DFT results

overall ALD reaction MoI4(g) + 2 HCHO(g) → Mo(s) + 2 CO(g) + 4 HI(g) / ωB97M-V with measured sublimation enthalpies (remark: this method missed its lab check) / ΔHr at 298 K -0.32 eV
the reaction Ru(PF3)5(g) + 15 CH3CH(CH3)OH(g) → Ru(s) + 15 CH3C(CH3)O(g) + 5 PH3(g) + 15 HF(g) / CCSD(T) with measured sublimation enthalpies / ΔHr at 298 K 18.38 eV
reaction Rh(C2H4)2(acac)(g) → Rh(s) + 7/2 C2H4(g) + 2 CO(g) + 1/2 H2(g), acac: acetylacetonate / ωB97M(2) with measured sublimation enthalpies (remark: the same calculation in ωB97M-V missed its lab check) / ΔHr at 298 K 2.49 eV
reaction MoO2Cl2(g) + 5/2 Si2H6(g) → MoSi2(s) + SiCl2(g) + 2 SiO(g) + 15/2 H2(g) / ωB97M(2) with measured sublimation enthalpies and rev-vdW-DF2's formation energy of the solid (remark: the same calculation in ωB97M-V missed its lab check) / ΔHr at 298 K -0.08 eV